Relaxed structures from a DFT study of Cu on Ga's site at the Ga core of the perfect 60° dislocation in GaAs (F-43m)

They can include metastable forms and reference structures, such as a clean host or a free molecule. Learned potentials proposed many of the starting structures, and made any amorphous part.

The defect in the dipole's cell (As288CuGa287, charge -1, net moment 0.9 μB), relaxed in r2SCAN:
576
Lattice="18.9511 -19.7375 -0.8986 22.6495 19.7375 0.508 0 0 16.0337" pbc="T T T"
As 24.838 -0.421 -0.221
Ga 27.089 0.476 -0.199
As 23.019 -3.702 0.008
Ga 18.335 -2.879 -0.006
Ga 25.329 -2.856 0.019
Ga 23.183 -6.165 0.139
As 16.097 -3.753 0.083
As 20.644 -16.859 0.207
Ga 23.022 -16.023 0.204
As 23.188 -13.556 0.235
Ga 25.553 -12.76 0.25
As 25.607 -10.269 0.229
Ga 20.926 -9.451 0.221
As 20.874 -6.989 0.16
As 27.957 -6.912 0.206
Ga 16.264 -6.195 0.222
As 30.328 -3.427 0.193
Ga 16.102 -16.045 0.273
As 16.268 -13.586 0.33
Ga 18.572 -12.744 0.266
As 18.621 -10.286 0.267
Ga 27.954 -9.427 0.268
Ga 30.298 -5.971 0.271
Ga 14.061 -9.488 0.387
As 14.008 -7.063 0.39
Ga 11.644 -3.016 0.415
As 11.138 -0.641 0.386
As 11.778 -10.304 0.515
Ga 32.853 -2.703 0.503
Ga 9.473 -6.37 0.621
As 40.448 -0.441 0.646
As 7.161 -7.05 0.726
As 9.47 -3.987 0.745
Ga 35.818 0.44 0.732
As 33.369 -0.275 0.831
Ga 5.169 -2.856 0.876
As 36.439 2.861 0.853
Ga 1.207 0.441 1.037
Ga 32.107 3.914 1.021
Ga 34.429 7.022 0.967
As 5.707 -0.438 1.071
Ga 8.134 0.332 1.066
As 8.82 2.746 1.137
As 32.12 6.315 1.073
As 29.963 2.865 1.19
As 11.315 6.007 1.249
Ga 27.563 7.081 1.242
Ga 29.813 10.278 1.166
Ga 11.357 3.456 1.264
Ga 13.652 6.93 1.326
As 13.657 9.45 1.274
As 27.518 9.501 1.258
Ga 16.004 10.272 1.345
As 16.068 12.757 1.348
Ga 25.331 13.587 1.341
Ga 25.472 3.722 1.438
As 18.407 6.152 1.408
As 25.316 6.177 1.357
Ga 20.716 6.979 1.406
As 20.67 9.442 1.376
Ga 22.976 10.278 1.352
As 23.027 12.737 1.38
Ga 18.427 13.555 1.392
As 18.629 16.018 1.448
As 25.503 16.041 1.419
As 14.444 -0.541 1.545
As 16.254 2.837 1.463
As 23.218 2.86 1.512
Ga 18.56 3.686 1.494
Ga 21 16.86 1.46
As 21.353 -0.439 1.745
Ga 16.675 0.388 1.667
Ga 23.615 0.415 1.731
As 28.348 -0.296 1.81
As 19.517 -3.714 2.02
Ga 21.796 -2.879 1.982
As 26.61 -3.641 2.06
Ga 14.931 -2.927 2.07
Ga 28.947 -2.687 2.112
Ga 19.532 -16.023 2.22
Ga 22.037 -12.732 2.24
As 22.092 -10.266 2.228
Ga 24.423 -9.447 2.223
As 17.419 -7.012 2.226
As 24.389 -6.972 2.159
Ga 19.698 -6.169 2.156
Ga 26.715 -6.117 2.185
As 17.201 -16.883 2.258
As 19.708 -13.564 2.262
Ga 15.174 -12.73 2.348
As 29.119 -10.31 2.291
Ga 17.481 -9.459 2.275
As 31.477 -6.877 2.304
As 15.197 -10.294 2.377
Ga 12.867 -6.266 2.411
Ga 33.859 -6.12 2.445
As 12.748 -3.852 2.398
Ga 10.633 -9.528 2.54
As 34.031 -3.644 2.481
As 10.611 -7.127 2.598
Ga 36.462 -2.865 2.559
As 37.022 -0.44 2.647
Cu 30.172 0.905 2.605
Ga 39.378 0.417 2.652
Ga 6.073 -6.209 2.755
Ga 8.46 -3.094 2.792
As 6.158 -3.776 2.855
Ga 35.444 3.787 2.878
As 2.271 -0.413 3.044
Ga 32.478 0.736 2.996
As 33.163 3.093 3.015
As 35.537 6.212 2.953
As 9.048 -0.726 3.094
Ga 4.648 0.438 3.075
As 5.202 2.866 3.106
Ga 7.651 3.625 3.136
Ga 28.818 3.863 3.116
Ga 30.979 7.101 3.087
As 30.96 9.507 3.145
As 7.759 6.117 3.16
As 28.706 6.283 3.207
Ga 10.139 6.899 3.232
As 12.667 2.709 3.308
As 24.113 9.453 3.349
Ga 12.489 10.333 3.256
Ga 26.395 10.302 3.283
As 26.425 12.74 3.33
Ga 13.144 0.238 3.427
As 26.626 2.885 3.429
Ga 14.99 3.64 3.424
As 14.879 6.126 3.354
As 21.886 6.157 3.416
Ga 17.209 6.967 3.399
Ga 24.169 7 3.363
As 17.181 9.444 3.361
Ga 19.511 10.263 3.381
As 19.572 12.73 3.397
Ga 21.901 13.564 3.394
Ga 24.431 16.89 3.439
As 19.769 2.858 3.525
Ga 22.05 3.697 3.501
As 22.098 16.024 3.459
As 17.898 -0.442 3.72
Ga 20.162 0.411 3.715
Ga 27.029 0.426 3.702
As 24.783 -0.433 3.778
As 23.011 -3.707 4.016
Ga 18.337 -2.877 4.004
Ga 25.319 -2.86 4.014
Ga 23.179 -6.168 4.146
As 16.099 -3.751 4.093
As 20.643 -16.859 4.218
Ga 23.022 -16.023 4.214
As 23.189 -13.555 4.244
As 25.609 -10.267 4.237
Ga 20.925 -9.451 4.229
As 20.871 -6.99 4.169
As 27.966 -6.905 4.209
Ga 16.267 -6.192 4.231
As 30.361 -3.403 4.177
Ga 16.12 -16.036 4.278
As 16.276 -13.581 4.336
Ga 25.554 -12.758 4.258
Ga 18.577 -12.74 4.274
As 18.622 -10.284 4.275
Ga 27.957 -9.422 4.275
Ga 30.309 -5.95 4.273
Ga 14.066 -9.479 4.396
As 14.011 -7.056 4.399
Ga 11.643 -3.017 4.423
As 11.136 -0.642 4.394
As 11.783 -10.285 4.523
Ga 32.937 -2.725 4.485
Ga 9.472 -6.372 4.63
As 7.16 -7.054 4.734
As 33.722 -0.362 4.743
As 40.426 -0.432 4.671
Ga 36.04 0.423 4.686
As 9.469 -3.988 4.753
Ga 5.17 -2.856 4.885
As 36.474 2.865 4.85
Ga 32.105 3.994 5.025
Ga 34.434 7.046 4.974
As 5.709 -0.439 5.081
Ga 8.135 0.333 5.076
Ga 1.195 0.441 5.056
Ga 30.455 0.762 5.129
As 8.821 2.747 5.146
As 32.12 6.379 5.079
As 29.87 3.14 5.155
Ga 27.575 7.049 5.241
Ga 29.812 10.273 5.173
Ga 11.357 3.457 5.273
As 11.315 6.008 5.257
Ga 13.652 6.931 5.334
As 13.658 9.451 5.282
As 27.524 9.478 5.266
Ga 25.332 13.588 5.35
Ga 25.472 3.728 5.405
As 18.407 6.152 5.418
As 25.317 6.179 5.362
Ga 20.716 6.98 5.414
As 20.671 9.442 5.386
Ga 16.004 10.276 5.356
Ga 22.977 10.277 5.361
As 23.028 12.736 5.389
As 16.064 12.762 5.361
Ga 18.423 13.559 5.404
As 25.503 16.042 5.429
As 16.254 2.837 5.473
As 23.223 2.86 5.519
Ga 18.56 3.686 5.504
As 18.623 16.023 5.466
Ga 20.994 16.867 5.473
As 14.444 -0.54 5.554
As 28.335 -0.313 5.723
Ga 16.675 0.389 5.677
Ga 23.623 0.417 5.749
As 21.36 -0.437 5.764
As 19.518 -3.714 6.03
Ga 21.797 -2.878 5.991
As 26.611 -3.644 6.059
Ga 14.931 -2.926 6.079
Ga 28.947 -2.707 6.083
Ga 19.533 -16.022 6.232
Ga 22.038 -12.731 6.249
As 22.093 -10.265 6.236
Ga 24.424 -9.445 6.23
As 17.418 -7.014 6.235
As 24.392 -6.971 6.165
Ga 19.697 -6.169 6.165
Ga 26.719 -6.118 6.187
As 17.202 -16.882 6.271
As 19.709 -13.563 6.272
As 29.119 -10.31 6.299
Ga 17.478 -9.462 6.284
As 31.477 -6.876 6.309
Ga 15.167 -12.739 6.352
As 15.195 -10.3 6.384
Ga 12.868 -6.264 6.421
As 12.748 -3.85 6.407
Ga 33.856 -6.116 6.463
As 34.021 -3.639 6.519
Ga 10.635 -9.523 6.551
As 10.612 -7.123 6.608
Ga 36.453 -2.861 6.579
Ga 32.448 0.662 6.596
As 37.011 -0.436 6.719
Ga 39.372 0.417 6.703
Ga 6.074 -6.211 6.763
Ga 8.46 -3.094 6.8
As 6.158 -3.777 6.864
Ga 35.414 3.764 6.86
As 35.528 6.194 6.95
As 33.133 3.025 6.966
As 9.048 -0.726 7.103
As 2.271 -0.414 7.056
Ga 4.648 0.438 7.084
As 5.202 2.866 7.115
Ga 7.651 3.625 7.144
Ga 30.986 7.115 7.108
Ga 28.774 3.875 7.183
As 7.759 6.117 7.168
As 28.714 6.294 7.242
Ga 10.139 6.9 7.24
As 30.96 9.518 7.161
As 12.668 2.709 7.317
Ga 12.488 10.334 7.263
Ga 26.399 10.297 7.285
As 26.426 12.737 7.336
Ga 13.144 0.238 7.435
As 26.598 2.914 7.436
Ga 14.99 3.64 7.433
As 14.879 6.126 7.363
As 21.886 6.158 7.424
Ga 17.21 6.968 7.408
Ga 24.17 6.998 7.371
As 17.181 9.445 7.37
As 24.115 9.451 7.358
Ga 19.511 10.263 7.39
As 19.573 12.729 7.406
Ga 21.901 13.564 7.403
Ga 24.432 16.889 7.449
As 19.772 2.859 7.534
Ga 22.053 3.701 7.505
As 22.098 16.023 7.468
As 17.897 -0.443 7.73
Ga 20.16 0.41 7.725
Ga 27.12 0.505 7.677
As 24.871 -0.416 7.776
As 23.023 -3.699 8.024
Ga 18.336 -2.878 8.012
Ga 25.333 -2.855 8.018
As 16.098 -3.752 8.101
As 20.645 -16.859 8.229
Ga 23.023 -16.023 8.224
As 25.608 -10.269 8.245
Ga 20.926 -9.449 8.237
As 20.876 -6.987 8.177
As 27.96 -6.911 8.216
Ga 16.266 -6.194 8.239
Ga 23.185 -6.163 8.152
As 30.331 -3.422 8.178
Ga 16.102 -16.042 8.279
As 16.268 -13.585 8.343
As 23.189 -13.555 8.252
Ga 25.553 -12.759 8.267
Ga 18.572 -12.742 8.281
As 18.622 -10.285 8.283
Ga 27.955 -9.427 8.283
Ga 30.301 -5.968 8.279
Ga 14.064 -9.484 8.402
As 14.01 -7.06 8.406
Ga 11.643 -3.015 8.432
As 11.136 -0.64 8.404
As 11.782 -10.296 8.53
Ga 32.862 -2.71 8.499
Ga 9.473 -6.37 8.639
As 7.161 -7.05 8.745
As 40.443 -0.44 8.694
As 33.406 -0.274 8.669
Ga 35.844 0.442 8.681
As 9.471 -3.987 8.762
As 36.439 2.863 8.846
Ga 5.169 -2.857 8.894
Ga 32.142 3.942 9.004
Ga 34.437 7.033 8.975
As 5.707 -0.439 9.091
Ga 8.133 0.332 9.085
Ga 1.204 0.441 9.071
As 32.129 6.338 9.078
As 8.82 2.746 9.155
As 29.897 3.118 9.188
Ga 29.813 10.279 9.187
Ga 11.356 3.457 9.281
As 11.314 6.008 9.265
Ga 13.652 6.931 9.342
Ga 27.568 7.071 9.257
As 13.657 9.451 9.289
As 27.522 9.493 9.279
Ga 25.461 3.731 9.438
As 18.408 6.153 9.427
As 25.318 6.181 9.375
Ga 20.718 6.98 9.424
As 20.672 9.443 9.395
Ga 16.004 10.274 9.366
Ga 22.978 10.277 9.37
As 23.028 12.736 9.398
As 16.066 12.76 9.371
Ga 18.425 13.557 9.415
Ga 25.333 13.583 9.358
As 25.503 16.038 9.438
As 16.257 2.838 9.481
As 23.219 2.858 9.528
Ga 18.564 3.687 9.513
As 18.624 16.02 9.477
Ga 20.996 16.861 9.484
As 14.445 -0.54 9.562
Ga 16.676 0.389 9.686
Ga 23.649 0.417 9.737
As 21.38 -0.436 9.762
As 28.275 -0.357 9.783
As 19.522 -3.712 10.038
Ga 21.802 -2.878 9.998
As 26.611 -3.649 10.072
Ga 14.931 -2.926 10.087
Ga 28.962 -2.76 10.123
Ga 30.26 0.911 10.093
Ga 19.524 -16.025 10.236
As 22.092 -10.266 10.244
Ga 24.423 -9.446 10.238
As 17.421 -7.012 10.243
As 24.391 -6.971 10.174
Ga 19.7 -6.168 10.173
Ga 26.72 -6.126 10.197
As 17.187 -16.885 10.271
As 19.704 -13.565 10.279
Ga 22.035 -12.732 10.256
As 29.118 -10.31 10.307
Ga 17.48 -9.46 10.292
As 31.475 -6.877 10.317
Ga 15.173 -12.734 10.363
As 15.197 -10.297 10.392
Ga 12.869 -6.265 10.428
As 12.748 -3.851 10.415
Ga 33.853 -6.109 10.465
As 34.009 -3.625 10.508
Ga 10.637 -9.527 10.557
As 10.613 -7.126 10.616
Ga 36.441 -2.857 10.58
As 36.933 -0.422 10.682
Ga 39.323 0.418 10.684
Ga 6.074 -6.21 10.774
Ga 8.46 -3.094 10.809
Ga 32.559 0.718 10.794
As 6.159 -3.777 10.873
Ga 35.451 3.779 10.877
As 33.164 3.077 10.996
As 35.534 6.205 10.962
As 9.05 -0.727 11.111
As 2.27 -0.415 11.071
Ga 4.648 0.437 11.097
As 5.202 2.866 11.125
Ga 30.999 7.1 11.109
Ga 7.651 3.625 11.154
Ga 28.772 3.907 11.212
As 7.759 6.117 11.177
Ga 10.139 6.899 11.249
As 30.966 9.506 11.165
As 12.668 2.709 11.324
As 28.714 6.315 11.252
Ga 12.488 10.332 11.272
Ga 26.398 10.296 11.302
As 26.427 12.736 11.347
Ga 13.144 0.238 11.443
Ga 14.99 3.64 11.44
As 14.879 6.126 11.371
As 21.888 6.155 11.434
Ga 17.209 6.968 11.417
Ga 24.171 6.997 11.384
As 17.18 9.446 11.38
As 24.116 9.45 11.368
Ga 19.511 10.264 11.399
As 19.572 12.73 11.417
Ga 21.901 13.563 11.413
As 19.775 2.857 11.543
As 26.606 2.91 11.456
Ga 22.057 3.697 11.521
As 22.097 16.022 11.481
Ga 24.43 16.889 11.457
As 17.905 -0.442 11.734
Ga 20.173 0.41 11.728
As 24.831 -0.43 11.798
Ga 27.06 0.491 11.75
As 23.02 -3.703 12.033
Ga 18.338 -2.877 12.019
Ga 25.332 -2.865 12.036
As 16.1 -3.751 12.109
As 20.633 -16.86 12.235
Ga 23.016 -16.024 12.231
Ga 20.926 -9.45 12.246
As 20.875 -6.988 12.186
As 27.959 -6.912 12.228
Ga 16.267 -6.193 12.247
Ga 23.183 -6.166 12.163
As 30.34 -3.428 12.208
Ga 16.111 -16.041 12.292
As 23.186 -13.557 12.26
Ga 25.551 -12.76 12.275
Ga 18.573 -12.742 12.291
As 18.621 -10.285 12.292
As 25.607 -10.27 12.254
Ga 27.954 -9.429 12.293
Ga 30.304 -5.978 12.293
As 16.27 -13.585 12.354
Ga 14.066 -9.483 12.412
As 14.011 -7.059 12.415
Ga 11.643 -3.017 12.44
As 11.137 -0.642 12.412
As 11.783 -10.294 12.539
Ga 32.882 -2.735 12.515
Ga 9.474 -6.373 12.647
As 40.394 -0.43 12.691
Ga 35.895 0.434 12.718
As 7.162 -7.057 12.752
As 9.47 -3.989 12.771
As 33.494 -0.318 12.766
Ga 5.171 -2.856 12.901
As 36.453 2.861 12.864
Ga 32.135 3.951 13.04
Ga 34.438 7.035 12.988
As 5.716 -0.44 13.098
Ga 8.139 0.333 13.092
Ga 1.176 0.441 13.073
As 32.128 6.345 13.096
As 8.823 2.747 13.162
As 29.889 3.132 13.215
Ga 29.817 10.269 13.193
Ga 11.358 3.457 13.289
As 11.315 6.008 13.274
Ga 27.574 7.056 13.287
As 13.657 9.452 13.298
As 27.525 9.483 13.292
As 18.407 6.15 13.433
As 25.319 6.178 13.387
Ga 13.652 6.931 13.351
Ga 20.716 6.977 13.431
As 20.671 9.44 13.402
Ga 16.002 10.281 13.373
Ga 22.977 10.275 13.378
As 23.03 12.734 13.405
As 16.06 12.771 13.378
Ga 18.421 13.565 13.421
Ga 25.332 13.588 13.364
As 25.506 16.04 13.444
As 16.254 2.836 13.487
As 23.229 2.859 13.543
Ga 18.56 3.684 13.519
Ga 25.48 3.729 13.473
As 18.612 16.031 13.483
Ga 20.985 16.867 13.49
As 14.445 -0.541 13.568
Ga 16.676 0.387 13.689
As 21.371 -0.436 13.776
As 28.266 -0.348 13.822
Ga 23.638 0.418 13.768
As 19.521 -3.712 14.046
Ga 21.8 -2.878 14.008
As 26.609 -3.646 14.088
Ga 14.931 -2.927 14.094
Ga 28.96 -2.751 14.145
Ga 30.257 0.92 14.116
Ga 19.523 -16.025 14.248
Ga 24.423 -9.447 14.248
As 24.391 -6.971 14.184
Ga 19.699 -6.168 14.182
Ga 26.719 -6.124 14.209
As 17.186 -16.886 14.288
As 19.704 -13.565 14.288
Ga 22.035 -12.732 14.265
As 22.092 -10.266 14.253
As 29.118 -10.311 14.317
Ga 17.48 -9.46 14.301
As 17.42 -7.012 14.252
As 31.474 -6.879 14.332
Ga 15.174 -12.733 14.373
As 15.197 -10.297 14.402
Ga 12.868 -6.266 14.437
As 12.748 -3.852 14.424
Ga 33.851 -6.108 14.482
As 34.003 -3.623 14.541
Ga 10.637 -9.528 14.567
As 10.613 -7.127 14.625
Ga 36.436 -2.855 14.597
As 36.92 -0.42 14.741
Ga 39.316 0.418 14.714
Ga 6.074 -6.21 14.779
Ga 8.461 -3.094 14.817
Ga 32.546 0.719 14.828
As 6.159 -3.777 14.881
Ga 35.457 3.78 14.891
As 33.173 3.073 15.014
As 35.535 6.205 14.973
As 9.05 -0.727 15.12
As 2.274 -0.415 15.061
Ga 4.65 0.438 15.095
As 5.202 2.866 15.13
Ga 30.995 7.099 15.13
Ga 7.651 3.625 15.16
As 7.759 6.117 15.185
As 30.965 9.505 15.177
As 12.668 2.709 15.333
Ga 28.837 3.862 15.328
As 28.721 6.284 15.276
Ga 10.139 6.899 15.257
Ga 12.488 10.331 15.282
Ga 26.393 10.306 15.304
Ga 14.99 3.639 15.448
As 14.879 6.126 15.379
As 21.884 6.156 15.441
Ga 17.209 6.967 15.423
Ga 24.168 6.997 15.394
As 17.181 9.444 15.384
As 24.113 9.451 15.375
Ga 19.511 10.262 15.404
As 19.573 12.728 15.419
As 26.425 12.743 15.353
Ga 21.902 13.563 15.416
Ga 13.145 0.237 15.451
As 19.769 2.858 15.549
As 26.632 2.901 15.48
Ga 22.051 3.697 15.528
As 22.1 16.022 15.478
Ga 24.433 16.888 15.462
As 17.894 -0.444 15.741
Ga 20.157 0.409 15.735
